ZrO<sub>2</sub>:(Sc,V) in the polar Pca2₁ phase, on 6.25% and 6.25% of cation sites respectively, zero external stress, single Zr<sub>28</sub>Sc<sub>2</sub>V<sub>2</sub>O<sub>64</sub> SQS cell, concerted ferroelectric switching via tetragonal geometry
functional: r²SCAN+rVV10
saddle-point volume per cation site: 33.88 Å^3
calculated energy band gap (at the transition state): 2.50 eV

ZrO<sub>2</sub>:(Al,Ta) in the polar Pca2₁ phase, on 6.25% and 6.25% of cation sites respectively, (001)-oriented film at -2% epitaxial strain, biaxial, one Zr<sub>28</sub>Al<sub>2</sub>Ta<sub>2</sub>O<sub>64</sub> special quasirandom structure, uniform switching in which polar layers become spacers and vice versa
functional: r²SCAN+rVV10
saddle-point volume per cation site: 32.53 Å^3
calculated energy band gap (at the transition state): 4.15 eV

tetragonal (P42/nmc) HfO2 with Ba on 6.25% of the cation sites and compensating vacancies on 3.12% of the O sites, clamped to the polar phase's (001) plane at -2% biaxial strain, in its own lowest orientation, one quasi-random Hf30Ba2O62 cell
functional: r²SCAN+rVV10
remark: the tetragonal cell is distorted, and is tetragonal only on average
cell volume divided by the number of cation sites: 33.28 Å^3
mean of the two in-plane normal stresses (positive in tension): -6.3 GPa

polar orthorhombic (Pca21) ZrO<sub>2</sub> with In on 6.25% of the cation sites and compensating vacancies on 1.56% of the O sites, Zr<sub>30</sub>In<sub>2</sub>O<sub>63</sub> SQS supercell, one configuration, matched to the polar phase's (111) plane at +2% biaxial strain, own lowest-energy orientation
functional: r²SCAN+rVV10
cell volume divided by the number of cation sites: 34.80 Å^3
mean of the two in-plane normal stresses (positive in tension): 5.8 GPa

zinc blende BeO with Zn on 25% of the cation sites, stress-free, one quasi-random Be36Zn12O48 cell
functional: r²SCAN+rVV10
cell volume divided by the number of cation sites: 15.78 Å^3

polar orthorhombic (Pca21) HfO2 with Ti on 12.5% of the cation sites, (001) film at -2% biaxial strain, one quasi-random Hf28Ti4O64 cell, lowest unconstrained path found for polarization reversal in 32 formula units
functional: r²SCAN+rVV10
saddle-point volume per cation site: 31.78 Å^3
calculated energy band gap (at the transition state): 3.38 eV

layered hexagonal (held flat) ZnO with La on 8.33% of the cation sites and compensating vacancies on 4.17% of the cation sites, stress-free, one quasi-random Zn42La4O48 cell
functional: r²SCAN+rVV10
cell volume divided by the number of cation sites: 23.49 Å^3
c-to-a ratio: 1.330

wurtzite Al0.75Sc0.25N with As on 2.08% of the anion sites, stress-free, one quasi-random Al36Sc12N47As cell, lowest unconstrained path found for polarization reversal in 48 formula units
functional: r²SCAN+rVV10
saddle-point volume per cation site: 23.06 Å^3
c/a ratio in the transition-state geometry: 1.538
calculated energy band gap (at the transition state): 2.86 eV

wurtzite Al<sub>0.75</sub>Sc<sub>0.25</sub>N with substitutional Be (2.08% of cations) and substitutional O (2.08% of anions), 0 GPa, one Al<sub>35</sub>Sc<sub>12</sub>BeN<sub>47</sub>O quasirandom supercell, spatially uniform +P to −P switching through P6_3/mmc
functional: r²SCAN+rVV10
saddle-point volume per cation site: 21.24 Å^3
c/a ratio in the transition-state geometry: 1.287
calculated energy band gap (at the transition state): 2.30 eV

polar orthorhombic (Pca21) Hf<sub>0.5</sub>Zr<sub>0.5</sub>O<sub>2</sub> with Ba on 3.12% of the cation sites and compensating vacancies on 1.56% of the O sites, (001) film, equibiaxial strain +3%, one SQS realization (Zr<sub>16</sub>Hf<sub>15</sub>BaO<sub>63</sub>), lowest unconstrained path found for polarization switching in 32 f.u.
functional: r²SCAN+rVV10
saddle-point volume per cation site: 35.23 Å^3
calculated energy band gap (at the transition state): 4.13 eV

HfO<sub>2</sub>:(Ba,W) in the polar Pca2₁ phase, on 3.12% and 3.12% of cation sites respectively, zero external stress, single Hf<sub>30</sub>BaWO<sub>64</sub> SQS cell, concerted ferroelectric switching via tetragonal geometry
functional: r²SCAN+rVV10
remark: the tetragonal structure is distorted
saddle-point volume per cation site: 33.89 Å^3
calculated energy band gap (at the transition state): 3.24 eV

polar orthorhombic (Pca21) Hf<sub>0.5</sub>Zr<sub>0.5</sub>O<sub>2</sub> with Ca on 6.25% of the cation sites and compensating vacancies on 3.12% of the O sites, Hf<sub>15</sub>Zr<sub>15</sub>Ca<sub>2</sub>O<sub>62</sub> SQS supercell, one configuration, matched to the polar phase's (111) plane at +2% biaxial strain, own lowest-energy orientation
functional: r²SCAN+rVV10
cell volume divided by the number of cation sites: 34.51 Å^3
mean of the two in-plane normal stresses (positive in tension): 5.8 GPa

HfO<sub>2</sub>:(Y,P) in the polar Pca2₁ phase, on 3.12% and 3.12% of cation sites respectively, at zero stress, one Hf<sub>30</sub>YPO<sub>64</sub> SQS realization, spatially uniform switching, roles of polar and spacer layers exchanged
functional: r²SCAN+rVV10
remark: another path to the same state is lower
saddle-point volume per cation site: 36.11 Å^3
calculated energy band gap (at the transition state): 4.80 eV

Mg/W co-substituted wurtzite AlN with cation-site fractions of 6.25% Mg and 2.08% W, 0 GPa, one Al<sub>44</sub>Mg<sub>3</sub>WN<sub>48</sub> quasirandom supercell, spatially uniform +P to −P switching through P6_3/mmc
functional: r²SCAN+rVV10
saddle-point volume per cation site: 19.97 Å^3
c/a ratio in the transition-state geometry: 1.307
calculated energy band gap (at the transition state): 1.27 eV

polar orthorhombic (Pca21) Hf<sub>0.5</sub>Zr<sub>0.5</sub>O<sub>2</sub> with Er on 6.25% of the cation sites and compensating vacancies on 1.56% of the O sites, uniform switching through the tetragonal structure, (111) film, ε<sub>biax</sub> = +2%, one quasirandom Hf<sub>15</sub>Zr<sub>15</sub>Er<sub>2</sub>O<sub>63</sub> cell
functional: r²SCAN+rVV10
remark: 4f levels left out
saddle-point volume per cation site: 34.30 Å^3
calculated energy band gap (at the transition state): 4.07 eV

polar orthorhombic (Pca21) HfO<sub>2</sub> with Y on 12.5% of the cation sites and compensating vacancies on 3.12% of the O sites, uniform switching through the tetragonal structure, (001) film, ε<sub>biax</sub> = 0%, one quasirandom Hf<sub>28</sub>Y<sub>4</sub>O<sub>62</sub> cell
functional: r²SCAN+rVV10
remark: the tetragonal structure is distorted
saddle-point volume per cation site: 33.80 Å^3
calculated energy band gap (at the transition state): 4.49 eV

Hf<sub>0.5</sub>Zr<sub>0.5</sub>O<sub>2</sub>:(Mg,Nb) in the polar Pca2₁ phase, on 6.25% and 12.5% of cation sites respectively, zero external stress, single Hf<sub>13</sub>Zr<sub>13</sub>Nb<sub>4</sub>Mg<sub>2</sub>O<sub>64</sub> SQS cell, concerted ferroelectric switching via tetragonal geometry
functional: r²SCAN+rVV10
remark: the tetragonal structure is distorted
saddle-point volume per cation site: 33.37 Å^3
calculated energy band gap (at the transition state): 3.40 eV

Be/Ge co-substituted wurtzite AlN with cation-site fractions of 4.17% Be and 4.17% Ge, stress-free, one Al<sub>44</sub>Be<sub>2</sub>Ge<sub>2</sub>N<sub>48</sub> SQS, most favourable unconstrained ferroelectric reversal path identified in a cell of 48 f.u.
functional: r²SCAN+rVV10
saddle-point volume per cation site: 20.98 Å^3
c/a ratio in the transition-state geometry: 1.617
calculated energy band gap (at the transition state): 4.23 eV

o-Hf<sub>0.5</sub>Zr<sub>0.5</sub>O<sub>2</sub> (Pca2₁, polar), (011) film, equibiaxial strain 0%, one SQS realization (Hf<sub>16</sub>Zr<sub>16</sub>O<sub>64</sub>), lowest unconstrained path found for polarization switching in 32 f.u.
functional: r²SCAN+rVV10
saddle-point volume per cation site: 33.36 Å^3
calculated energy band gap (at the transition state): 4.62 eV

polar orthorhombic (Pca21) Hf0.5Zr0.5O2 with Zn on 6.25% of the cation sites and W on 6.25% of the cation sites, stress-free, one quasi-random Hf14Zr14Zn2W2O64 cell, uniform polarization reversal through the tetragonal structure
functional: r²SCAN+rVV10
saddle-point volume per cation site: 33.53 Å^3
calculated energy band gap (at the transition state): 3.10 eV

polar orthorhombic (Pca21) ZrO2 with N on 1.56% of the anion sites and H on 1.56% of the anion sites, stress-free, Zr32O62NH cell
functional: r²SCAN+rVV10
cell volume divided by the number of cation sites: 33.92 Å^3
mean polar off-site displacement of the anion sublattice from fluorite: 0.285 angstrom

wurtzite AlN with Mg on 8.33% of the cation sites and Si on 8.33% of the cation sites, (0001) film at 0% biaxial strain, one quasi-random Al40Mg4Si4N48 cell, uniform polarization reversal through the layered hexagonal structure
functional: r²SCAN+rVV10
saddle-point volume per cation site: 18.44 Å^3
c/a ratio in the transition-state geometry: 1.417
calculated energy band gap (at the transition state): 3.86 eV

zinc blende AlN with Sr on 25% of the cation sites and Ge on 25% of the cation sites, stress-free, one quasi-random Al24Sr12Ge12N48 cell
functional: r²SCAN+rVV10
cell volume divided by the number of cation sites: 25.47 Å^3

polar orthorhombic (Pca21) ZrO<sub>2</sub> with La on 6.25% of the cation sites and compensating vacancies on 1.56% of the O sites, Zr<sub>30</sub>La<sub>2</sub>O<sub>63</sub> SQS (one configuration), (111) film strained biaxially by 0%, collective polarization reversal, anions crossing the cation planes, Pbcm-mediated
functional: r²SCAN+rVV10
saddle-point volume per cation site: 34.02 Å^3
calculated energy band gap (at the transition state): 3.83 eV